Calculated properties

crystal; symmetry; system; method; remark; surface energy σ [J/m²]
IrAg2CuAl4; P3m1; (11-20)-oriented surface, 8.4 Å film; LDA; doubtful: it includes the strain energy of another functional's geometry; 1.69